{"formula": "Ir self-diffusion in bulk Ir", "xc": "PBEsol", "remark": "the same calculation in r2SCAN missed its lab check", "migration barrier of the Ir vacancy [eV]": 2.80, "migration barrier of the Ir self-interstitial [eV]": 0.12}